Simulation summary

| crystal | space group | theory | result |
|---|---|---|---|
| tetragonal CuPd3La2Si4 | P-4m2, #115 | r²SCAN | Pd–Si nearest-neighbor distance 2.45 Å; Cu–Si nearest-neighbor distance 2.48 Å; La–Si nearest-neighbor distance 3.25 Å |
| monoclinic Mo4V5Ti2 | C2/m, #12 | r²SCAN | V–Mo nearest-neighbor distance 2.49 Å; Ti–V nearest-neighbor distance 2.71 Å |
| C19H15ClN2O | P-1 | r2SCAN+rVV10 | C–H nearest-neighbor distance 1.08 Å; C–N nearest-neighbor distance 1.29 Å; distance between nearest carbon atoms 1.36 Å; C–O nearest-neighbor distance 1.36 Å; distance between nearest nitrogen atoms 1.36 Å; C–Cl nearest-neighbor distance 1.74 Å |
| tetragonal Sn2RhNiLa | P4/nmm, #129 | r²SCAN | Ni–Sn nearest-neighbor distance 2.56 Å; Rh–Sn nearest-neighbor distance 2.60 Å; La–Ni nearest-neighbor distance 3.35 Å |